Computed values

crystal & space group & theory & calculated band gap E$_g$ [eV] \\
\hline
BeAl$_2$S$_4$ & No. 62 & r2SCAN+rVV10 & 3.04 \\
Ba$_3$N$_2$ & No. 167 & HSE06 & 0.89 \\